Computed values

crystal & symmetry & theory & result \\
\hline
intermetallic Mg$_{2}$Zr$_{2}$Zn & #139 & r2SCAN & mean Bader charge on magnesium atoms 0.90 e; mean Bader charge on zirconium atoms -0.33 e; mean Bader charge on zinc atoms -1.15 e \\
intermetallic Y$_{2}$Ni & #62 & r2SCAN & atomic volume 24 A^3/atom \\
TiMn2Co5 & I4/mmm & r2SCAN & shortest Co–Co distance 2.48 Å; d$_{NN}$(Ti–Co) 2.48 Å; d$_{NN}$(Mn–Co) 2.50 Å \\
Ni2HfAl & P63/mmc & r2SCAN & resistivity × MFP, worst axis 16.4 ×10⁻¹⁶ Ω m² \\
RuGe & Pnma & r2SCAN & resistivity × MFP, worst axis 16.3 ×10⁻¹⁶ Ω m² \\
RbSbTeO$_{6}$ & #149 & r2SCAN & E$_{hull}$ 24 meV atom⁻¹; cohesive energy E$_{c}$ 4.00 eV atom⁻¹; crystallographic density D$_{x}$ 4.69 g/cm^3; formation energy with SOC -1.481 eV atom⁻¹ \\
barium tin iodide (BaSnI$_{4}$) & #12 & r2SCAN+rVV10 shifted to the HSE06 gap & index of refraction for 589 nm light polarized perpendicular to the bc-plane 2.30; index of refraction along c at a wavelength of 589 nm 2.37; refractive index n$_{b}$ at 589 nm 2.41 \\
Ca$_{5}$GeBr$_{12}$ & #12 & r2SCAN+rVV10 & in-plane electron effective mass 1.7 m0; electron effective mass m$_{n}$* (density of states) 2.1 m0; effective density of states in the conduction band at room temperature 7.5e+19 per cm³; energy separation to the next conduction band 0.29 eV; effective mass of holes 5.4 m0; effective mass of holes within the layers 4.3 m0 \\
intermetallic Ba$_{2}$In$_{6}$Ga$_{3}$ & #189 & r2SCAN & Ba-5d N(E$_{F}$) per eV per Ba atom 0.56; In-5s N(E$_{F}$) per eV per In atom 0.10; In-5p N(E$_{F}$) per eV per In atom 0.29; Ga-4s N(E$_{F}$) per eV per Ga atom 0.082; Ga-4p N(E$_{F}$) per eV per Ga atom 0.18 \\
sodium indium plutonium chloride (NaInPu$_{2}$Cl$_{8}$) & #10 & r2SCAN+rVV10 & atomic volume 30 A^3/atom \\
SnAs$_{4}$Te$_{7}$ & #164 & r2SCAN+rVV10 & m$_{e}$* in the ab plane 0.14 m0; electron m* (∥ c) 0.48 m0 \\
calcium zirconium arsenide (CaZrAs) & #129 & r2SCAN & ΔH$_{f}$ -1.1 eV atom⁻¹ \\
Nb$_{4}$CTe$_{5}$ & #12 & r2SCAN & C-site V$_{zz}$ -1.44 ×10²¹ V/m²; C quadrupolar asymmetry parameter η$_{Q}$ 0.36 \\
Ta4WRu & P4/mmm & r2SCAN & C11 378 GPa; C12 198 GPa; C13 173 GPa; C33 364 GPa; C44 92.0 GPa; C66 86.1 GPa \\
intermetallic NbMnPd$_{14}$ & #123 & r2SCAN & d$_{NN}$(Nb–Pd) 2.73 Å; shortest Pd–Pd distance 2.73 Å; d$_{NN}$(Mn–Pd) 2.74 Å \\
strontium calcium gallium germanide (SrCaGaGe) & #38 & r2SCAN & imaginary part of the interband dielectric function at 3 eV 12; imaginary part of the interband dielectric function at 5 eV 5.4 \\